First-principles data

With DFT-PBEsol, we obtain for a Pb-for-Nb substitution in cubic Nb3Al2C (P4132, no. 213) (site fraction 1/24) a calculated gap between filled and empty levels of 0.000 eV.

Calculations on a Mn-for-vanadium substitution in alpha-vanadium pentoxide (Pmmn, no. 59) (dopant: Mn, 25%) with DFT-r2SCAN yield a calculated gap between filled and empty levels of 0.121 eV.

With RS-DDH, we obtain for the neutral Cd vacancy in tetragonal Cd4OF6 (P42/nmc, no. 137) (44 atoms/cell) a calculated gap between filled and empty levels of 0.604 eV, a net spin moment of the cell of 2 μB and a largest spin moment on one atom of 0.912 μB.

With DFT-HSE06, we obtain for rhombohedral V2CrGaO6 (R3, no. 146) a calculated gap between filled and empty levels of 2.539 eV and a largest spin moment on one atom of 2.544 μB.

Calculations on an Ir-for-Te substitution (6-fold site) in rhombohedral Te4O9 (R-3, no. 148) (site fraction 1/16) with CAM-B3LYP yield a calculated gap between filled and empty levels of 4.903 eV, a net spin moment of the cell of 3 μB and a largest spin moment on one atom of 1.365 μB.

Calculations on a Sb-for-Ge substitution (site 3 of 3) in monoclinic ordered Sn0.25Ge0.75Se0.75Te0.25 (Pm, no. 6) (dopant: Sb, 16.7%) with rev-vdW-DF2 yield a calculated gap between filled and empty levels of 0.000 eV.

With vdW-DF2, we obtain for monoclinic ordered AgInSe1.5Te0.5 (C2, no. 5) a calculated gap between filled and empty levels of 0.111 eV.

Calculations on the neutral Rh vacancy in cubic ScRhZn4 (F-43m, no. 216) (24 atoms/cell) with DFT-HSE06 yield a calculated gap between filled and empty levels of 0.000 eV.